DFT results

We ran r2SCAN+rVV10 on the reaction GaCH3(g) → GaCH3* (adsorption of a growth species) on adsorbate-free GaN(11-20) (1.14 nm² cell) (remark: not checked against measurements) and found that its adsorption energy Ead (more negative means stronger binding) is -2.41 eV.
When the band of the antisymmetric Mo-C stretch of C bonded to Mo and O (mixed with the skeletal bend at Mo bonded to five C and O; skeletal bend at C bonded to Mo and O; the lower in wavenumber of 2 such; one mode per cell) at the reacting site after the step Mo(CO)6 → Mo(CO)5* + CO on hydroxylated m-HfO2(-111) with 2.3 terminal and 2.3 bridging OH groups per nm² (1.3 nm² cell) is calculated with DFT (PBEsol) (remark: such values missed their lab check in r2SCAN+rVV10; the product may have lower forms), the vibrational frequency in the harmonic approximation is 380 cm^-1.
When interstitial Y in Si (charge 0, spin 3/2, about Td symmetry, nucleus: Si with 4 Si at 2.35 Å, 9.73 Å from the atom with the most spin, mean of 12 alike) is calculated with DD-PBE0 on HSE06 geometries (remark: the ground state is unsure; probably depends on the cell's size; the isotropic part lacks core polarization), the Si-29 contact hyperfine constant is -3.96 MHz and the ²⁹Si dipolar hyperfine coupling T (A∥ = a_iso + 2T) is -0.05 MHz.
When TiNiAs (Pnma) (r2SCAN structure, axes b < a < c) is calculated with HSE06 hybrid DFT, the ballistic conductance per unit area across the (111) plane is 0.313 ×10¹⁵ S/m².
When a free-standing (111) slab of polar orthorhombic (Pca21) ZrO2 with 5 cation layers (polar axis c, with 1 NH3 taken up on each face per 46 Å² cell) is calculated with PBEsol on r2SCAN+rVV10 geometries (remark: not checked against measurements; sensitive to the arrangement of H), the vacuum level on the side the polarization points toward minus that on the opposite side is -1.28 eV.
When Hf0.5Zr0.5O2 (polar orthorhombic Pca2₁) doped with Ba on 3.12% of the cation sublattice and charge-balanced by vacancies on 1.56% of O sites ((111) film at -1% biaxial strain, one quasi-random Zr16Hf15BaO63 cell, single domain, axis 1 the long one and 3 along the polarization as counted from fluorite) is calculated with r2SCAN+rVV10 (remark: not checked against measurements), the elastic constant C44 is 92 GPa, the elastic constant C55 is 93 GPa and the elastic constant C66 is 125 GPa.
We ran PBEsol ΔSCF on r2SCAN+rVV10 geometries on a surface Mo atom (bonded to H and 10 Mo, and to C and Hf of the adsorbate; 0.1 Å above the adsorbate-free surface's top heavy atom; one of 2 alike) beside reacted HfCp2Me2 (split into C11H13Hf (on Mo) and CH3 (on Mo)) on clean Mo(110) surface (coverage 0.89 per nm²) (remark: its lab check passed, but had no case like this; other products may be lower) and found that its Mo 3d5/2 core-level binding energy relative to EF (calibrated against one experimental peak) is 227.72 eV and its Mo 3d5/2 core-level shift with respect to the substrate line is -0.18 eV.
When RhH(PF3)4* -> Rh(PF3)4* + H* on RhSi(011) with the MnP structure, Si-terminated, in the b < a < c setting is calculated with RPBE//rev-vdW-DF2, the apparent activation barrier, referenced to the gas-phase reactant is 1.15 eV.